We ran AM05 on the (001) Ni₃Al₄ surface (C2/m) (4.5 Å film) and found that its density of states within about 0.2 eV of the Fermi level is 0.607 states/eV per atom.

When a neutral N vacancy defect in TaNbCN (P3m1) (36-atom cell, from the pure elements) is calculated with PBE (remark: doubtful: it includes the strain energy of another functional's geometry), the formation energy is 3.30 eV.

We ran PBEsol on Mg6TeSe5 (P31m) and found that its bulk modulus is 46 GPa.

We ran HSE06@PBE on the (100) surface of Ga3Al2P2As3 (Imm2) (8.0 Å film) and found that its ionization energy is 5.70 eV.

When an In atom occupying a Si lattice site (next to 3 Hf, 2 Si and 4 Zr) in ordered Zr₀.₅Hf₀.₅Si (P2₁/m) (1 in 16) is calculated with LDA, the density of states within about 0.4 eV of the Fermi level is 0.314 states/eV per atom.

We ran HSE06 on neutral antisite S on the Se sublattice in Mo₂S₂SeTe (P3m1) (24-atom cell) (remark: doubtful: the step to a band edge, which was taken from another method's bands, may not hold here) and found that its theoretical widest gap near the Fermi level is 0.737 eV and its theoretical gap between filled and empty levels is 0.737 eV.

We ran HSE06@PBE on the (110) sphalerite-type cadmium selenide surface (4.4 Å film) and found that its electron affinity is 3.68 eV. Experimentally, CdSe (P63mc) has an electron affinity of 4.95 eV (approximate value).

We ran PBEsol on the (110) surface of tetragonal zircon BiVO4 (I41/amd) (7.7 Å film) and found that its surface energy is 0.57 J/m².

When Bi substituting for Ge (site 1 of 3) in Ge3Si7 (Cm) (1 in 9) is calculated with LDA (remark: doubtful: it includes the strain energy of another functional's geometry), the substitution energy is 1.47 eV.

When NaLi₃PbO₄ (P1̄) is calculated with r2SCAN, the formation energy is -1.67 eV per atom.

When the (110) Co₂FeAl surface (P4/mmm) (8.1 Å film) is calculated with rVV10, the magnetic moment is 1.22 μB per atom.

When SiAsPO₇ (P2₁) is calculated with PBE, the volume is 10.4 Å³ per atom.

We ran HSE06@PBE on an Ag atom occupying a Na lattice site in villiaumite (sodium fluoride) (1 in 16) and found that its theoretical widest gap near the Fermi level is 5.290 eV and its theoretical gap between filled and empty levels is 5.290 eV. Measurements on undoped NaF (Fm-3m) find a band gap of 11.5 eV (approximate).

We ran r2SCAN on a neutral Si vacancy defect (site 2 of 8) in HfTi₂TaSi₈ (Pm) (24-atom cell, from the pure elements) and found that its formation energy is 0.14 eV.

When Pb₂SnSiO₆ (R3̄) is calculated with PBEsol, the formation energy is -1.69 eV per atom.

When ordered PtGe₀.₅Si₀.₅ (Pm) is calculated with r2SCAN, the density of states within about 0.4 eV of the Fermi level is 0.237 states/eV per atom.